BaMgCuAs2(100) surface (#119), 8.4 Å film
functional: WC
calculated bandgap: 0.00 eV

Y2Zn2Al(100) surface (#127), 6.9 Å film
functional: HSE12
calculated bandgap: 0.00 eV

V10CuAu (#12)
functional: LDA
calculated bandgap: 0.00 eV

Heusler Mn2VAl
functional: PBEsol+DMFT
calculated bandgap: 0.00 eV

CsHgBrI2 (P21/m), (010) surface, 10.1 Å film
functional: HSE06
calculated bandgap: 3.26 eV

BeZnS2 (Pna21), (100) surface, 9.3 Å film
functional: HISS
calculated bandgap: 4.85 eV

MgCe2Cu2(100) surface (#127), 3.9 Å film
functional: HSE06
calculated bandgap: 0.00 eV

AgPd5InSb (#107)
functional: HSE06
calculated bandgap: 0.00 eV

Zr2S(11-20) surface (#164), 14.1 Å film
functional: r²SCAN+SOC
calculated bandgap: 0.00 eV

Hf4MoPd3(110) surface (#123), 11.5 Å film
functional: HSE12s
calculated bandgap: 0.00 eV

YRuSb2 (#129)
functional: HSE06
calculated bandgap: 0.00 eV

WAgCu (#107)
functional: HSE12
calculated bandgap: 0.00 eV

Sc5CN4(110) surface (#87), 10.1 Å film
functional: HSE06
calculated bandgap: 0.00 eV

LaIrSbO (#129)
functional: r²SCAN-L
calculated bandgap: 0.00 eV

SnZnSeTe (#186), isolated sheet, 2 layers
functional: sX-LDA
calculated bandgap: 0.75 eV

RuIr2Si2 (#164)
functional: PBEsol+DMFT
calculated bandgap: 0.00 eV